According to r2SCAN+SOC, V2O5 (C2/m) has a valence-band spin splitting of 0.00 meV, a linear-in-k valence-band spin-splitting parameter of 0.00 eV Å, an energy separation of the spin-split conduction bands of 0.00 meV and a coefficient α of the linear-in-k spin splitting in the conduction band of 0.00 eV Å. According to r2SCAN meta-GGA, La3Ga4AmO12 (Pm) has a distance between the nearest gallium and oxygen atoms of 1.97 Å, a distance between the nearest americium and oxygen atoms of 2.37 Å and a distance between the nearest lanthanum and oxygen atoms of 2.42 Å.